| Formula | System | Functional | Remark | Result |
|---|---|---|---|---|
| clean TiN(100) | C atom (in C9H24N3Zr; bonded to 2 H, N and C; C-N 1.47 Å, C-C 1.52 Å) of the adsorbed product of the step Zr(NEtMe)4 → Zr(NEtMe)3* + NEtMe*, coverage = 0.86/nm2 | r²SCAN+rVV10 | the product may have lower forms | C-H bond length (min) 1.10 Å; longest C-H bond distance 1.11 Å; z − z(top heavy atom of the adsorbate-free surface) 2.9 Å |
| Cu(111) (clean surface) | C atom (bonded to 3 H and C; one of 3 alike) of intact adsorbed (3-aminopropyl)triethoxysilane, coverage = 0.67/nm2 | r²SCAN+rVV10 | - | C-H bond length (min) 1.09 Å; longest C-H bond distance 1.10 Å; carbon–carbon bond length 1.51 Å; z − z(top heavy atom of the adsorbate-free surface) 3.5 Å |
| clean GaN(10-10) | C atom (in CH3Al; bonded to 3 H and Al) of reacted AlMe3 (split into CH3Al (on Ga and N) and 2 × CH3 (on Ga)), coverage = 1.01/nm2 | r²SCAN+rVV10 | other products may be lower | C-H bond length (min) 1.09 Å; longest C-H bond distance 1.10 Å; C–Al bond length 1.93 Å; z − z(top heavy atom of the adsorbate-free surface) 3.1 Å |
| bare Ta(110) | C atom (in C3H7O; bonded to 3 H and C; one of 2 alike) of reacted iPrOH (split into C3H7O (on Ta) and H (on Ta)), coverage 0.81 per nm² | r²SCAN+rVV10 | other products may be lower | C-H bond length (min) 1.09 Å; longest C-H bond distance 1.10 Å; carbon–carbon bond length 1.51 Å; z − z(top heavy atom of the adsorbate-free surface) 3.4 Å |
| clean hexagonal La<sub>2</sub>O<sub>3</sub>(0001) | C atom (bonded to 3 H and N; one of 2 alike) of intact adsorbed SiMe3(NMe2), coverage = 0.83/nm2 | r²SCAN+rVV10 | - | C-H bond length (min) 1.09 Å; longest C-H bond distance 1.10 Å; C–N bond length 1.47 Å; z − z(top heavy atom of the adsorbate-free surface) 2.7 Å |
| (NH<sub>2</sub> + H)/AlN(10-10) (one Al-NH<sub>2</sub> bond per top Al, one N-H bond per top N) | C atom (in C2H5Zn; bonded to 3 H and C) of the adsorbed product of the step N-H* + ZnEt2 → N-ZnEt* + C2H6, coverage = 1.08/nm2 | r²SCAN+rVV10 | the product may have lower forms | C-H bond length (min) 1.09 Å; longest C-H bond distance 1.10 Å; carbon–carbon bond length 1.53 Å; z − z(top heavy atom of the adsorbate-free surface) 2.9 Å |
| Si(100)-(2×1), with one F on each dimer atom | C atom (bonded to 3 H and N; C-N 1.45 Å; one of 6 alike) of intact adsorbed Sn(NMe2)4, coverage 0.85 per nm² | r²SCAN+rVV10 | at best metastable, as a reacted form is lower | C-H bond length (min) 1.09 Å; longest C-H bond distance 1.10 Å; z − z(top heavy atom of the adsorbate-free surface) 3.8 Å |
| (001)-oriented monoclinic HfO<sub>2</sub> after surface hydroxylation (7.6 × 10¹⁴ OH/cm² in bridging sites) | C atom (in C11H24N3Zr; bonded to 3 H and N; one of 5 alike) of reacted ZrCp(NMe2)3 (turned into C11H24N3Zr (with H from the slab, on Hf and O)), coverage = 0.95/nm2 | r²SCAN+rVV10 | other products may be lower | C-H bond length (min) 1.09 Å; longest C-H bond distance 1.10 Å; C–N bond length 1.44 Å; z − z(top heavy atom of the adsorbate-free surface) 4.8 Å |
| bare anatase TiO2(101) | C atom (bonded to 3 H and Al; C-Al 1.95 Å) of intact adsorbed AlMe2Cl, coverage 0.86 per nm² | r²SCAN+rVV10 | - | C-H bond length (min) 1.09 Å; longest C-H bond distance 1.10 Å; z − z(top heavy atom of the adsorbate-free surface) 2.9 Å |
| Ge(100)-(2×1) with every dimer capped by one OH and one H, the OH groups aligned on one side of the row | C atom (in C8H25HfN4; bonded to 3 H and N; C-N 1.45 Å; one of 4 alike) of reacted Hf(NMe2)4 (turned into C8H26HfN4O (with H2O from the slab, on Ge and O)), coverage = 0.78/nm2 | r²SCAN+rVV10 | other products may be lower | C-H bond length (min) 1.09 Å; longest C-H bond distance 1.10 Å; z − z(top heavy atom of the adsorbate-free surface) 3.4 Å |
| hydroxylated monoclinic ZrO2(001), with 7.5 bridging OH per nm² | C atom (in C6H16HfN2; bonded to 2 H, N and C; one of 2 alike) of the adsorbed product of the step O-H* + O-Hf(NEtMe)3* → (O)2Hf(NEtMe)2* + HNEtMe (earlier: Hf(NEtMe)4 binds at O-H and loses NEtMe as HNEtMe), coverage 0.93 per nm² | r²SCAN+rVV10 | the product may have lower forms | C-H bond length (min) 1.09 Å; longest C-H bond distance 1.10 Å; C–N bond length 1.48 Å; carbon–carbon bond length 1.53 Å; z − z(top heavy atom of the adsorbate-free surface) 2.4 Å |
| W(110) (clean surface) | C atom (bonded to 2 H, O and C; one of 4 alike) of intact adsorbed Si(OEt)4, coverage = 0.88/nm2 | r²SCAN+rVV10 | partly dissociated, with a bond stretched by over 18%; at best metastable, as a reacted form is lower | C-H bond length (min) 1.09 Å; longest C-H bond distance 1.10 Å; C–O bond length 1.45 Å; carbon–carbon bond length 1.51 Å; z − z(top heavy atom of the adsorbate-free surface) 3.3 Å |
| bare Si0.5Ge0.5(100), with buckled dimers (p(2×2)) | C atom (in C2H6N; bonded to 3 H and N; one of 2 alike) of reacted HfCp(NMe2)3 (split into C9H17HfN2 (on Ge) and C2H6N (on Si)), coverage 0.82 per nm² | r²SCAN+rVV10 | one random arrangement of the alloy; other products may be lower | C-H bond length (min) 1.09 Å; longest C-H bond distance 1.10 Å; C–N bond length 1.45 Å; z − z(top heavy atom of the adsorbate-free surface) 1.6 Å |
| SiO<sub>2</sub>(101) (α-cristobalite, single SiOH: 4.9 nm⁻²) | C atom (in C6H18N3Ta; bonded to 3 H and N; one of 6 alike) of the adsorbed product of the step O-Ta(NMe2)4* + H → O-Ta(NMe2)3* + HNMe2 (earlier: Ta(NMe2)5 binds at O-H and loses NMe2 as HNMe2), coverage = 0.61/nm2 | r²SCAN+rVV10 | the product may have lower forms | C-H bond length (min) 1.09 Å; longest C-H bond distance 1.10 Å; C–N bond length 1.46 Å; z − z(top heavy atom of the adsorbate-free surface) 2.7 Å |
| clean NiAl(110) | C atom (in a molecule with no bond to the surface; bonded to 3 H and C) of intact adsorbed Pt(MeCp)Me3, coverage = 1.08/nm2 | r²SCAN+rVV10 | - | C-H bond length (min) 1.09 Å; longest C-H bond distance 1.10 Å; carbon–carbon bond length 1.49 Å; z − z(top heavy atom of the adsorbate-free surface) 3.5 Å |
| Co(0001) (clean surface) | C atom (bonded to 3 H, and to 2 Co of the surface) of intact adsorbed AlMe2Cl, coverage = 1.19/nm2 | r²SCAN+rVV10 | partly dissociated, with a bond stretched by over 18%; at best metastable, as a reacted form is lower | C-H bond length (min) 1.10 Å; longest C-H bond distance 1.14 Å; minimum adsorbate–substrate bond length d(C–Co) 2.11 Å; longest C–Co(surf) bond length 2.30 Å; z − z(top heavy atom of the adsorbate-free surface) 1.9 Å |
| bare β-Si3N4(0001) | C atom (bonded to 3 H and Al, and to Si of the surface) of intact adsorbed AlMe2(OiPr), coverage 0.67 per nm² | r²SCAN+rVV10 | the surface is metastable, as it has a lower form; at best metastable, as a reacted form is lower | C-H bond length (min) 1.09 Å; longest C-H bond distance 1.11 Å; C–Al bond length 2.25 Å; interatomic distance of the C-Si bond (adsorbate to substrate) 1.90 Å; z − z(top heavy atom of the adsorbate-free surface) 1.4 Å |
| clean C54-TiSi<sub>2</sub>(001) | C atom (bonded to 2 H, N and C; one of 4 alike) of intact adsorbed Hf(NEtMe)4, coverage = 0.64/nm2 | r²SCAN+rVV10 | the thin slab distorts; the surface is metastable, as it has a lower form | C-H bond length (min) 1.09 Å; longest C-H bond distance 1.10 Å; C–N bond length 1.46 Å; carbon–carbon bond length 1.53 Å; z − z(top heavy atom of the adsorbate-free surface) 5.6 Å |